First-principles data

Q: What does DFT-HSE06 give for a Sn atom occupying a Hf lattice site next to interstitial O (Sn(Hf)–O(i)) in m-hafnium oxide (charge -1, spin 1/2, about C1 symmetry, nucleus: Hf with 8 O at 2.05 to 2.33 Å, 2.18 Å from the atom with the most spin) (remark: this charge is never the stable one)?
A: The net unpaired spin inside the atomic Voronoi polyhedron is -0.013 electrons, the PAW-sphere s spin population of the atom is -0.001 electrons, the Np↑ − Np↓ in the atom's PAW sphere is -0.001 electrons and the d-orbital spin population in the atom's PAW sphere is -0.012 electrons.

Task: estimate the RPBE//r2SCAN+rVV10 result for the etch step (*O)3Si(CH3) + HF(g) + H2O(g) → (*O)2SiF(CH3) + *OH + H2O(g) (HF breaking the Si-O back bond, with H2O as the proton's relay) on (101) α-cristobalite SiO2 bearing 4.9 CH3 groups bonded to Si per nm² (supercell cross-section 1.63 nm²) (remark: not checked against measurements; a better way to the gas may need less).
Answer: desorption energy of the gas-phase product -0.15 eV